LAK on r2SCAN geometries run on amorphous InGaZnO4, In atom (neighbours O at 2.07, 2.13, 2.17, 2.19 and 2.22 Å; nearest metal Zn at 3.06 Å; 4.19 Å from the defect) at an O vacancy (charge +1; the missing O was bonded to 1 In and 3 Zn; nearest metals Zn at 2.0 Å, In at 2.1 Å, Zn at 2.2 Å, Zn at 2.5 Å and Zn at 3.4 Å) (remark: not checked against measurements; a learned potential made the glass; it may ionize in a larger cell; the isotropic part lacks core polarization; this form is never the stable one in HSE06) finished: isotropic ¹¹⁵In hyperfine coupling = 97.0 MHz, principal ¹¹⁵In hyperfine value (smallest in size) = 96.0 MHz, principal ¹¹⁵In hyperfine value (middle in size) = 97.0 MHz, principal ¹¹⁵In hyperfine value (largest in size) = 99.0 MHz